First-principles data

When N_S in perovskite HfSrS3 (No. 62) (crystallographic site 4c, frac. coords. [0.48, 0.25, 0.59]) is calculated with r²SCAN with HSE06 band edges, the (3+/-) defect level above the top of the valence band is 0.41 eV and the (3+/-) defect level below the bottom of the conduction band is 1.91 eV. We ran r²SCAN+rVV10 with HSE06 band edges on Sm_Hg in BeHgTe2 (No. 122) (remark: further charges may be stable; 4f levels left out) and found that its (+/-) defect level above the top of the valence band is 1.23 eV and its (+/-) defect level below the bottom of the conduction band is 0.68 eV. When Ho3PrS6(30-1) (No. 11) (terminated by S over 2 S, from the bulk band edges) is calculated with DFT-r2SCAN (remark: 4f levels left out), the E_vac − E_VBM is 6.33 eV. We ran DFT-HSE06 on S_Sb in GaCdSbS (No. 160) and found that its (+/0) defect level above the top of the valence band is 0.90 eV and its (+/0) defect level below the bottom of the conduction band is 0.01 eV.